rVV10 run on InSbSe3 (Cmc21, orthorhombic), under uniaxial strain of +3% in the [100] direction finished: lowest Γ-point phonon frequency excluding acoustic modes (imaginary reported as negative) = 32.27 cm^-1
HSE run on Ni2AuAg (Fm-3m, cubic), at the lattice parameters of Ni2AuSn (remark: doubtful: the run may have ended in a false, metastable or unconverged electronic or spin state) finished: lowest Γ-point phonon frequency excluding acoustic modes (imaginary reported as negative) = 153.9 cm^-1
r²SCAN run on Hg3Zn2Te5 (I-4m2, tetragonal) finished: lowest Γ-point phonon frequency excluding acoustic modes (imaginary reported as negative) = 16.55 cm^-1
r²SCAN run on Cu2HgSnSe3Te (Cm, monoclinic), under biaxial strain of -1.5% in the (010) plane finished: lowest Γ-point phonon frequency excluding acoustic modes (imaginary reported as negative) = 31.69 cm^-1